At the r²SCAN level, orthorhombic AgAu$_{6}$Sb in Fmmm shows a V$_{zz}$ at the Ag nucleus of 2.68 ×10²¹ V/m², a quadrupole asymmetry parameter for silver of 0.79, a V$_{zz}$ at the Sb nucleus of -8.42 ×10²¹ V/m², a quadrupole asymmetry parameter for antimony of 0.39, an unsigned quadrupole coupling constant (QCC) of Sb of 111 MHz and a highest Sb NQR frequency of 32.2 MHz.
At the r²SCAN level, TaNb6Ru5 in Cmmm shows a V$_{zz}$ at the Ta nucleus of -2.83 ×10²¹ V/m², a quadrupole asymmetry parameter for tantalum of 0.72, an unsigned quadrupole coupling constant (QCC) of Ta of 217 MHz and a highest Ta NQR frequency of 43.9 MHz.
According to r²SCAN+rVV10, Fr5Rb3H8 in R-3m has a V$_{zz}$ at the Rb nucleus of -1.71 ×10²¹ V/m², a quadrupole asymmetry parameter for rubidium of 0.88, an unsigned quadrupole coupling constant (QCC) of Rb of 5.51 MHz and a highest Rb NQR frequency of 3.09 MHz.
According to r²SCAN+rVV10, CsCuHgSe2 in Cmme has a V$_{zz}$ at the Cs nucleus of 2.71 ×10²¹ V/m², a quadrupole asymmetry parameter for cesium of 0.26, an unsigned quadrupole coupling constant (QCC) of Cs of 0.224 MHz, a highest Cs NQR frequency of 0.048 MHz, a V$_{zz}$ at the Cu nucleus of -9.78 ×10²¹ V/m² and a quadrupole asymmetry parameter for copper of 0.29.
At the r²SCAN+rVV10 level, orthorhombic K$_{3}$TlPo$_{2}$ in Ibam shows a V$_{zz}$ at the Tl nucleus of -6.08 ×10²¹ V/m², a quadrupole asymmetry parameter for thallium of 0.51, a V$_{zz}$ at the Po nucleus of 25.3 ×10²¹ V/m² and a quadrupole asymmetry parameter for polonium of 0.74.
At the r²SCAN+U level, monoclinic Rb$_{6}$ZnFeO$_{5}$ in Cm shows a V$_{zz}$ at the Zn nucleus of 20.3 ×10²¹ V/m², a quadrupole asymmetry parameter for zinc of 0.21, an unsigned quadrupole coupling constant (QCC) of Zn of 60.0 MHz, a highest Zn NQR frequency of 17.8 MHz, a V$_{zz}$ at the Fe nucleus of 7.49 ×10²¹ V/m² and a quadrupole asymmetry parameter for iron of 0.43.
According to r²SCAN, tetragonal K$_{5}$Nb(CN)$_{8}$ in I$\bar{4}$ has a V$_{zz}$ at the Nb nucleus of 10.2 ×10²¹ V/m², a quadrupole asymmetry parameter for niobium of 0.00, an unsigned quadrupole coupling constant (QCC) of Nb of 78.8 MHz and a highest Nb NQR frequency of 13.1 MHz.
At the r²SCAN level, tetragonal Sr$_{2}$MgCu$_{3}$Ga$_{4}$ in P$\bar{4}$m2 shows a V$_{zz}$ at the Sr nucleus of 2.86 ×10²¹ V/m², a quadrupole asymmetry parameter for strontium of 0.16, an unsigned quadrupole coupling constant (QCC) of Sr of 21.1 MHz, a highest Sr NQR frequency of 3.51 MHz, a V$_{zz}$ at the Mg nucleus of -0.58 ×10²¹ V/m² and a quadrupole asymmetry parameter for magnesium of 0.00.
At the r²SCAN level, monoclinic Rb$_{2}$PbSi$_{2}$O$_{7}$ in C2/c shows a V$_{zz}$ at the Si nucleus of 2.51 ×10²¹ V/m² and a quadrupole asymmetry parameter for silicon of 0.40.
At the r²SCAN level, CaPt2Sn2 in P4/nmm shows a V$_{zz}$ at the Ca nucleus of 0.52 ×10²¹ V/m², a quadrupole asymmetry parameter for calcium of 0.00, an unsigned quadrupole coupling constant (QCC) of Ca of 0.512 MHz and a highest Ca NQR frequency of 0.110 MHz.
According to r²SCAN+rVV10, triclinic C$_{8}$H$_{9}$NO$_{2}$S in P$\bar{1}$ has a V$_{zz}$ at the N nucleus of 3.18 ×10²¹ V/m², a quadrupole asymmetry parameter for nitrogen of 0.13, an unsigned quadrupole coupling constant (QCC) of N of 1.57 MHz, a highest N NQR frequency of 1.23 MHz, a V$_{zz}$ at the S nucleus of -23.1 ×10²¹ V/m² and a quadrupole asymmetry parameter for sulfur of 0.79.
At the r²SCAN+rVV10 level, tetragonal SrRuB in P4/nmm shows a V$_{zz}$ at the Sr nucleus of -9.12 ×10²¹ V/m², a quadrupole asymmetry parameter for strontium of 0.00, an unsigned quadrupole coupling constant (QCC) of Sr of 67.3 MHz, a highest Sr NQR frequency of 11.2 MHz, a V$_{zz}$ at the Ru nucleus of 16.8 ×10²¹ V/m² and a quadrupole asymmetry parameter for ruthenium of 0.00.
At the r²SCAN+U level, orthorhombic Na$_{5}$CoF$_{8}$ in Cmmm shows a V$_{zz}$ at the Co nucleus of 21.7 ×10²¹ V/m², a quadrupole asymmetry parameter for cobalt of 0.22, an unsigned quadrupole coupling constant (QCC) of Co of 221 MHz and a highest Co NQR frequency of 47.1 MHz.
At the r²SCAN level, Mo2Zn9Al3 in P-3m1 shows a V$_{zz}$ at the Mo nucleus of -0.26 ×10²¹ V/m², a quadrupole asymmetry parameter for molybdenum of 0.00, an unsigned quadrupole coupling constant (QCC) of Mo of 0.137 MHz, a highest Mo NQR frequency of 0.041 MHz, a V$_{zz}$ at the Al nucleus of -5.15 ×10²¹ V/m² and a quadrupole asymmetry parameter for aluminum of 0.37.
At the r²SCAN level, orthorhombic Zr$_{2}$IrPd in Amm2 shows a V$_{zz}$ at the Pd nucleus of 8.46 ×10²¹ V/m², a quadrupole asymmetry parameter for palladium of 0.26, an unsigned quadrupole coupling constant (QCC) of Pd of 135 MHz and a highest Pd NQR frequency of 40.0 MHz.
At the r²SCAN level, orthorhombic Rh$_{2}$InSi in Cmcm shows a V$_{zz}$ at the Si nucleus of -4.56 ×10²¹ V/m² and a quadrupole asymmetry parameter for silicon of 0.32.
At the r²SCAN level, trigonal TlInGeF$_{6}$ in P3m1 shows a V$_{zz}$ at the Tl nucleus of 2.91 ×10²¹ V/m², a quadrupole asymmetry parameter for thallium of 0.00, a V$_{zz}$ at the In nucleus of 0.80 ×10²¹ V/m², a quadrupole asymmetry parameter for indium of 0.00, an unsigned quadrupole coupling constant (QCC) of In of 14.9 MHz and a highest In NQR frequency of 2.49 MHz.
According to r²SCAN, tetragonal MgTi$_{2}$Ni$_{2}$ in P4/mbm has a V$_{zz}$ at the Mg nucleus of 1.83 ×10²¹ V/m², a quadrupole asymmetry parameter for magnesium of 0.00, an unsigned quadrupole coupling constant (QCC) of Mg of 8.81 MHz, a highest Mg NQR frequency of 2.64 MHz, a V$_{zz}$ at the Ti nucleus of -2.90 ×10²¹ V/m² and a quadrupole asymmetry parameter for titanium of 0.64.
According to r²SCAN+rVV10, rhombohedral PtSiBi in R$\bar{3}$m has a V$_{zz}$ at the Si nucleus of 0.51 ×10²¹ V/m², a quadrupole asymmetry parameter for silicon of 0.00, a V$_{zz}$ at the Bi nucleus of 13.1 ×10²¹ V/m², a quadrupole asymmetry parameter for bismuth of 0.00, an unsigned quadrupole coupling constant (QCC) of Bi of 133 MHz and a highest Bi NQR frequency of 22.2 MHz.
According to r²SCAN, tetragonal Sr$_{5}$MgAg$_{2}$ in I4/mcm has a V$_{zz}$ at the Mg nucleus of -0.38 ×10²¹ V/m², a quadrupole asymmetry parameter for magnesium of 0.00, an unsigned quadrupole coupling constant (QCC) of Mg of 1.81 MHz, a highest Mg NQR frequency of 0.544 MHz, a V$_{zz}$ at the Ag nucleus of -3.96 ×10²¹ V/m² and a quadrupole asymmetry parameter for silver of 0.46.
At the r²SCAN level, rhombohedral Ba$_{4}$Nb$_{2}$TcO$_{12}$ in R3m shows a V$_{zz}$ at the Tc nucleus of -11.9 ×10²¹ V/m², a quadrupole asymmetry parameter for technetium of 0.00, an unsigned quadrupole coupling constant (QCC) of Tc of 37.0 MHz and a highest Tc NQR frequency of 6.17 MHz.
According to r²SCAN, BaSnF6 in R-3 has a V$_{zz}$ at the F nucleus of 10.9 ×10²¹ V/m² and a quadrupole asymmetry parameter for fluorine of 0.31.
According to r²SCAN+rVV10, BaRhBi in C2/m has a V$_{zz}$ at the Ba nucleus of -8.63 ×10²¹ V/m², a quadrupole asymmetry parameter for barium of 0.23, an unsigned quadrupole coupling constant (QCC) of Ba of 49.3 MHz, a highest Ba NQR frequency of 24.9 MHz, a V$_{zz}$ at the Rh nucleus of -6.81 ×10²¹ V/m² and a quadrupole asymmetry parameter for rhodium of 0.97.
At the r²SCAN level, Y2Fe2RhIr2B4 in Fmmm shows a V$_{zz}$ at the B nucleus of 1.00 ×10²¹ V/m², a quadrupole asymmetry parameter for boron of 0.58, an unsigned quadrupole coupling constant (QCC) of B of 0.978 MHz and a highest B NQR frequency of 0.516 MHz.